Calculated properties

| Crystal | Case | Functional | Remark | Mo–Ge bond-stretching force constant (4 nearest Ge neighbours) [eV/Å²] |
|---|---|---|---|---|
| Ge | substitutional molybdenum dopant, neutral charge state, spin magnetic moment 2 μ_B | GGA-PBEsol | from a small supercell, whose images affect the defect strongly; the host's gap nearly or wholly closes in this functional | 9.0 |